formula & case & theory & remark & energy change on moving the solute from a substitutional site in bulk Mo to the segregation site [eV] \\
\hline
Nb at a Σ17(530)[001] STGB of bcc Mo & Mo substitutional site, 2.6 Å off the boundary plane, 1 solute/0.87 nm² & DFT (r2SCAN) & this method missed its lab check & 0.13 \\